Computed values

Formula & System & Functional & Remark & Transition level above valence band of 4H-SiC (+1/0) [eV] \\
\hline
Si DB (three C back bonds) with the DB atom replaced by N near the interface of SiO$_{2}$ on the (0001) and (000-1) faces of 4H-SiC & 0.8 Å inside 4H-SiC from interface 1, SiO$_{2}$/4H-SiC on the (0001) Si face & HSE06 & one site in one model; this method missed its lab check & 0.84 \\